Task: estimate the HSE06-D3(BJ)//r2SCAN+rVV10 result for the reaction O-H* + PCl3 → O-PCl2* + HCl on methylated amorphous SiO2 with 2.8 × 10¹⁴ Si-CH3/cm² and 1.4 × 10¹⁴ OH/cm² (SiOCH model) (1.45 nm² supercell) (remark: r2SCAN+rVV10 missed its lab check on barriers; one patch of a glass that a learned potential made; the slab may have a lower form).
Answer: activation barrier (from the adsorbed state) 1.57 eV and transition-state energy (relative to the separated reactants) 0.91 eV

Task: estimate the rev-vdW-DF2//r2SCAN+rVV10 result for the reaction GeH3C4H9(g) → GeH2C4H9* + H* (dissociative adsorption) at two neighbouring rebonded atoms at a step's foot (bare Si and bare Si) on otherwise hydrogen-terminated Si(001) 2x1 surface with rebonded SB-type steps (4.73 nm² surface cell) (remark: r2SCAN+rVV10 missed its lab check on barriers; the saddle may be that of another motion).
Answer: activation barrier (from the adsorbed state) 0.14 eV, transition-state energy (relative to the separated reactants) -0.68 eV, reverse barrier 2.14 eV and overall barrier (largest rise from any state to a later one) 0.14 eV